First-principles data

According to r²SCAN, Zr2SiAsSe2 [#11] has a mass per unit volume of 6.40 g/cm³, an energy relative to competing phases of 32 meV atom⁻¹, an E_coh of 5.21 eV/atom and a N(E_F) of 0.28 per eV per atom. According to r²SCAN, Ho2Ge2O7 [#12] has a mass per unit volume of 6.38 g/cm³ and an energy relative to competing phases of 29 meV atom⁻¹. At the r²SCAN level, Li2MgSiTe2Se2 [#7] shows a mass per unit volume of 3.67 g/cm³, an energy relative to competing phases of 17 meV atom⁻¹ and an E_coh of 3.33 eV/atom. At the GGA-PBEsol level, Hf2Sb [#139] shows a mass per unit volume of 12.41 g/cm³, an energy relative to competing phases of 31 meV atom⁻¹ and a N(E_F) of 0.65 per eV per atom. At the r²SCAN level, AuHf7O16 [#1] (without spin polarization) shows a mass per unit volume of 10.51 g/cm³ and an E_coh of 7.14 eV/atom. According to r²SCAN, Mo7Se8 [P-1] has a mass per unit volume of 6.85 g/cm³, an energy relative to competing phases of 50 meV atom⁻¹, an E_coh of 4.52 eV/atom and a N(E_F) of 0.24 per eV per atom. According to r²SCAN, CsCo3O6 [#193] has a mass per unit volume of 4.69 g/cm³, an energy relative to competing phases of -15 meV atom⁻¹ and an E_coh of 4.57 eV/atom. According to r²SCAN, Re23OsAl24Si24H [#1] (without spin polarization) has a mass per unit volume of 9.86 g/cm³ and an E_coh of 5.72 eV/atom.